First-principles data

NaZnCdInS4 in P1 was studied in r2SCAN meta-GGA, where its computed E_gap equals 1.74 eV.